Crystal, System, Functional, Remark, "ΔE_seg (L9 → L6), <0 favourable [eV]"
H-covered diamond(001)-2×1, "neutral Si atom on C's site, 1.01 nm² cell", HSE06-D3(BJ)//r²SCAN+rVV10, r2SCAN+rVV10 missed its lab check, -0.03